We ran PET-MAD-S 1.6 (machine-learned potential) on HfTiCu₂Ge₂ (Cmcm) and found that its Hill-averaged shear modulus GH is 70.25 GPa, its Young's modulus E in the Hill approximation is 179.4 GPa, its maximum zone-centre vibrational frequency of the computational cell is 266.6 1/cm and its ΔE vs. I4mm order is 1.276 meV/atom.
We ran GGA-PBEsol on NiAs-type scandium monotelluride (P6₃/mmc) (+1% (0001) biaxial strain) and found that its wavenumber of the lowest-lying optical phonon at the Brillouin zone centre (negative if imaginary) is 119.8 1/cm.
When smithsonite (ZnCO3) (R-3c) (+1.5% biaxial strain in the (10-10) plane) is calculated with GGA-PBE, the harmonic average of the effective mass of holes over crystal directions is 1.674 m₀, the total energy per atom referenced to zero strain is 2.232 meV/atom and the mean in-plane stress σ∥ (positive = tensile) is 2.621 GPa.
When CaFeF4 (I4/mcm) (+2.4% biaxial strain in the (001) plane, other dimensions held) is calculated with GGA-PBEsol, the largest local magnetic moment (spin contribution) is 3.648 μ_B, the total energy per atom referenced to zero strain is -1.676 meV/atom and the mean in-plane stress σ∥ (positive = tensile) is 1.532 GPa.
We ran GGA-PBEsol on InAlB₂N₄ (P3m1) (remark: doubtful) and found that its εs is 14.
We ran GGA-PBE on SnSi2CGe2 (Imm2) (+3.6% biaxial strain in the (100) plane, other dimensions held) and found that its nearest-neighbor distance averaged over all atoms is 2.178 Å, its minimum first-shell distance around Sn is 2.344 Å and its distance from tin to the furthest atom in its first coordination sphere is 2.344 Å.
When Cd2SeTe (P3m1) is calculated with GGA-PBE, the wavenumber of the lowest-lying optical phonon at the Brillouin zone centre (negative if imaginary) is 30.73 1/cm.
When 4H-silicon carbide is calculated with DFT-LDA, the theoretical direct band gap is 3.310 eV. Experimentally, SiC (3C, F-43m) has a smallest direct gap of 6.0 eV (298 K).
We ran PET-OMAD-S+D3(BJ) (machine-learned potential) on Ga4SbAs2P (P-42m) and found that its wavenumber of the lowest-lying optical phonon at the Brillouin zone centre (negative if imaginary) is 64.31 1/cm.
When CoNi₅O₈ (F4̄3m) is calculated with r2SCAN meta-GGA, the largest local magnetic moment (spin contribution) is 2.920 μ_B.
We ran HSE06 hybrid DFT on H2NiSO5 (C2/c) and found that its theoretical band gap is 5.3 eV.
We ran revPBE on a 2D sheet of SnSe (tin monoselenide) (biaxial strain ε∥ = -1%) and found that its E_vac − E_VBM is 4.3 eV.